compound & method & interfacial spacing d [angstrom] \\
\hline
Ru(0001)–LiTaO3(11−20) (lithium niobate type) interface & r2SCAN+rVV10 & 1.66 \\
Cu(001)–Y2SiO5(−111) (X2 oxyorthosilicate type) interface & r2SCAN+rVV10 & 1.99 \\
Cu(111)–HfSiO4(101) (zircon type) interface & r2SCAN+rVV10 & 2.29 \\
Pd(111) on C(110) (diamond structure) & r2SCAN+rVV10 & 1.85 \\
NiAl(110)–BeO(10−10) (wurtzite type) interface & r2SCAN+rVV10 & 2.15 \\
Ir(111)–TeO2(101) (paratellurite type) interface & r2SCAN+rVV10 & 2.03 \\
Sn(100)–VC(110) (rock salt type) interface & r2SCAN+rVV10 & 2.00 \\
Ni(001)–CaF2(110) (fluorite type) interface & r2SCAN+rVV10 & 2.21 \\
K(110)–TiO2-terminated SrTiO3(001) (cubic perovskite type) interface & r2SCAN+rVV10 & 1.81 \\
Pd(001)–Al2O3(100) (β-gallia structure) interface & r2SCAN+rVV10 & 2.37 \\
In(101)–ZrO2(110) (polar orthorhombic hafnia structure) interface & r2SCAN+rVV10 & 2.45 \\
Ti(0001) on Sc2O3(110) (bixbyite structure) & r2SCAN+rVV10 & 1.36 \\
W(110)–Al2SiO5(001) (andalusite type) interface & r2SCAN+rVV10 & 2.10 \\
Sr(111)–C(001) (diamond structure) interface & r2SCAN+rVV10 & 1.81 \\
Co(0001)–MgTiO3(0001) (ilmenite type) interface & r2SCAN+rVV10 & 2.28 \\
W(110)–KCl(001) (rock salt type) interface & r2SCAN+rVV10 & 2.84 \\